First-principles data

r²SCAN+D3(BJ)-ATM predicts that ZrIn3 (space group I4/mmm, No. 139) (-1.2% biaxial strain in the (001) plane) has a volume of 22 Å³/atom. HSE12 predicts that V3Au2 (space group I4/mmm, No. 139) has a volume of 15 Å³/atom. r²SCAN+rVV10 gives SrCo2Si2 (space group I4/mmm, No. 139) (on the lattice of SrCo2Ge2) a density of states within about 0.2 eV of the Fermi level of 0.468 states/eV per atom. PBEsol predicts that TiVGe (space group I4/mmm, No. 139) (+1% uniaxial strain along [100]) (remark: without LO-TO splitting) has a highest zone-center phonon of 327 cm-1. SevenNet-0 (machine-learned potential) predicts that VCr3W2 (space group Amm2, No. 38) has a volume of 13 Å³/atom. r2SCAN gives TiIrNiZn (space group I-4m2, No. 119) a resistivity from phonons at 300 K (in the basal plane) of 60.21 μΩ cm, a resistivity from phonons at 300 K (along c) of 4.848 μΩ cm, an electron-phonon coupling constant λ of 0.219 and an electrons' mean free path at 300 K of 9.878 nm. HSE06 gives ZrScSb (space group P4/nmm, No. 129) a volume of 22 Å³/atom. WC gives TaTi3Si4 (space group Pm) a formation energy of -0.8 eV/atom. MS1 predicts that MgZn4SSe4 (space group I-4m2, No. 119) (remark: doubtful: it includes the strain energy of another functional's geometry) has a formation energy of -0.8 eV/atom. r2SCAN predicts that SrSiP2 (space group I-42d) has an electron effective mass of 0.53 m_e. HSE06 predicts that LuNbS4 (space group C2/c) has a computed band gap of 0.9 eV. PET-MAD-S 1.6 (machine-learned potential) gives YNbSe4 (space group C2/c, No. 15) (+1% biaxial strain in the (010) plane) a volume of 25 Å³/atom. r2SCAN predicts that hcp Zn (space group P63/mmc) (started as hcp) has a resistivity from phonons at 300 K (in the basal plane) of 5.921 μΩ cm, a resistivity from phonons at 300 K (along c) of 6.961 μΩ cm, an electron-phonon coupling constant λ of 0.460 and an electrons' mean free path at 300 K of 16.39 nm. Experiment gives it a resistivity of 5.9 μΩ cm (hexagonal, single crystal, in the basal plane, 298 K), a resistivity of 6.06 μΩ cm (single crystal, along c, 298 K) and an electron–phonon coupling constant of 0.38 (by McMillan's formula, from measured Tc with mu* = 0.13). MACE-MPA-0 (machine-learned potential) gives BaPd3Ga2 (space group P6/mmm) (remark: without LO-TO splitting) a highest zone-center phonon of 171 cm-1. MS2 predicts that MoP (space group P63/mmc) has a density of states within about 0.2 eV of the Fermi level of 0.429 states/eV per atom, a mean Fermi velocity of 5.881 10⁵ m/s and an energy relative to the WC type structure of 44.39 meV/atom. PET-OMat-S (machine-learned potential) predicts that AgCuNi2O4 (space group P-6m2) has a shear modulus (Hill average) of 33.19 GPa, a Young's modulus (Hill average) of 91.54 GPa, an elastic constant C11 of 157.6 GPa, an elastic constant C12 of 79.36 GPa, an elastic constant C13 of 88.65 GPa and an elastic constant C33 of 399.1 GPa. LDA predicts that Ag2ZnSiS4 (space group Pc) (-3% uniaxial strain along [001]) has a volume of 20 Å³/atom. r²SCAN+rVV10 predicts that Sr2MnSeO6 (space group I4/m, No. 87) (remark: not the ground state) has a magnetic moment of 0.3 μB/atom. HSE06 gives β-BaZrF6 a longest distance from Zr to its first shell of neighbours of 2.236 Å. HSE06 gives LaSc2NC2 (space group P-3m1) (on the lattice of LaSc2NO2) a computed band gap of 0.0 eV. PBEsol gives Ta5Fe (space group P4/mmm) (-2.4% biaxial strain in the (100) plane) a volume of 16 Å³/atom. HSE06 gives ordered GaP0.5Sb0.5 (space group R3m, No. 160) a volume of 24 Å³/atom. r²SCAN+rVV10 gives Cs2PbCl6 (space group P-3m1, No. 164) a formation energy of -1.6 eV/atom. SevenNet-0 (machine-learned potential) gives Tl2Ti2O7 (space group C2/m) a formation energy of -2.0 eV/atom.